compound	space group	system	method	theoretical direct band gap [eV]	measured
LaAgZnAs₂	P3m1	shear strain of +5.4% between the [11̄00] and [0001] directions	HSE06@PBE	0.881	-
A-type La₂O₃	-	-	GW (G₀W₀@PBE)	5.625	La2O3 (C-form, Ia-3): optical gap = 5.6 eV (film, onset of strong absorption, UV absorption edge)
MgCdZn2O4	Pm	-	HSE06@PBE	2.324	-
Ge₂SbScTe₅	P3m1	lattice fixed to that of Ge₂SbGaTe₅	GGA-PBEsol	0.268	-
ordered Ge₀.₅Si₂.₅N₄	I4̄	(001)-plane biaxial strain: +2%	HSE06@PBE	5.203	-
TlCdI₃	Cmcm	-	TPSS	2.323	-
AlSbO₄	P3₁21	at p = 6 GPa	HSE	4.318	-
La₂AuCuSe₄	Pma2	-	GGA-PBEsol	0.960	-
HfZr2TiSe8	Amm2	-	mBJ	1.005	-
cuprite (Cu₂O)	-	(001)-plane biaxial strain: +1.5%	GW (G₀W₀@PBE)	0.977	unstrained Cu2O (Pn-3m): band gap = 2.1 eV (direct)
ordered Si₀.₅Ge₀.₅	R3̄m	(0001) in-plane biaxial strain of +1.5%, no out-of-plane cell relaxation	optB88-vdW	0.194	-
Sr₂TiPbO₆	P4/mmm	-	LDA	1.075	-
HfSnSi₂O₈	Immm	-	GW (G₀W₀@PBE)	4.520	-
LaSc₄InN₆	C2/m	-	rSCAN	1.791	-
Cs₂Te₃	Cmc2₁	shear strain of +0.75% between the [100] and [010] directions	HSE06@PBE	1.159	-
Tl₂ZnTiS₄	C2/m	-	LDA	0.428	-